Calculated properties

We ran optB86b-vdW on AcHCl2 (space group P63/mmc) and found that its ρ is 5.10 g/cm³ and its energy above the lowest-energy combination of other phases is 19 meV/atom.
We ran HSE06 hybrid DFT on CsAsF6 (space group R-3m, no. 166) and found that its theoretical band gap Eg is 8.21 eV.